Computed values

Task: estimate the SCAN0 result for Li2NiO3 (C2/m, No. 12).
Answer: calculated max. energy gap near EF 3.868 eV and calculated E_LUMO − E_HOMO 3.868 eV

Task: estimate the HSE result for Na3MoO3F3 (R3, No. 146).
Answer: calculated max. energy gap near EF 5.593 eV and calculated E_LUMO − E_HOMO 5.593 eV

Task: estimate the DD-RSH-CAM result for the point defect Re_Mn in Rb2NaMnO4 (P2_1/m, No. 11) (1 in 4).
Answer: calculated max. energy gap near EF 3.635 eV, calculated E_LUMO − E_HOMO 3.635 eV, cell spin magnetic moment 6 Bohr magnetons and highest spin magnetic moment among all atomic sites 2.341 Bohr magnetons

Q: What does HSE give for the point defect Ge_As (next to 4 Al) in ordered Ga0.6Al0.4As0.6Sb0.4 (C2, No. 5) (1 in 9)?
A: The calculated max. energy gap near EF is 0.979 eV and the calculated E_LUMO − E_HOMO is 0.000 eV.